Task: estimate the r2SCAN meta-GGA result for an O atom (neighbours Zn at 1.96 Å (which has 3 O), Zn at 1.98 Å (4 O), Zn at 2.05 Å (4 O), Zn at 2.18 Å (4 O); 2.46 Å from the defect) at an O vacancy (charge +1; the missing O was bonded to 4 Zn; nearest metals Zn at 1.9 Å, Zn at 2.1 Å, Zn at 2.3 Å, Zn at 2.4 Å and Zn at 3.4 Å) in amorphous In-Zn oxide (In:Zn = 1:3) (remark: a learned potential made the glass; the structure isn't a minimum in HSE06; it may ionize in a larger cell; this form is never the stable one in HSE06).
Answer: s-like net spin within the atom's PAW radius 0.008 electrons and p contribution to the atom's net spin in its projector augmented-wave (PAW) sphere 0.037 electrons